## CaAs3 (space group C2/m)
DFT (PBEsol) results
density of states within about 0.4 eV of the Fermi energy: 0.162 states/eV per atom

## face-centered cubic Pt, neutral native platinum interstitial (Pt(i)), 27 atoms per supercell, pure elements as reference
EAM (force field) results
defect formation energy: 5.7 eV

## ordered MgZnSn0.5Si0.5O4 (space group Imm2, No. 44)
DFT (PBEsol) results
average nearest-neighbor distance around Si (CN = 4): 1.690 angstrom

## (11-20) Al4P2S3 surface (space group P-6m2, No. 187), film 7.5 angstroms in thickness
vdW-DF-cx results
density of states within about 0.2 eV of the Fermi energy: 0.504 states/eV per atom

## ordered Mg0.75Cd0.25S (space group Pm-3m, No. 221), neutral lithium at an interstitial site (Li(i)), 32-atom simulation cell
DFT (PBE) results
maximum host-atom displacement: 0.301 angstrom

## ordered Ba0.5Sr0.5CdAs2O7 (space group P1, No. 1)
DFT (PBEsol) results
cell volume per atom: 14 A^3/atom

## VTaC2 (space group P4/mmm), (110) surface, 6.5 Å film
DFT (PBEsol) results
surface energy γ: 1.7 J m⁻²

## RuGe (space group Pm-3m, No. 221), platinum dopant on a ruthenium site (Pt(Ru)), substitution level 1/16
DFT (PBEsol) results
remark: doubtful
substitution energy: 0.3 eV

## SrAg2ZrTe4 (space group Cmm2, No. 35), calcium dopant on a silver site (Ca(Ag)), substitution level 1/8
DFT (PBE) results
⟨d⟩ from the doped site to its 4 NNs: 3.145 angstrom
volume change per atom: -1.820 %

## Li4Sr (space group P63/mmc, No. 194), neutral hydrogen at an interstitial site (H(i)), 30-atom simulation cell
DFT (PBE) results
maximum host-atom displacement: 0.390 angstrom

## HfSnS4 (space group P2/m, No. 10)
rSCAN results
computed lowest direct bandgap: 1.005 eV

## (100) NbTiO4 surface (space group I-4m2, No. 119), film 3.9 angstroms in thickness
DFT (PBE) results
work function: 3.9 eV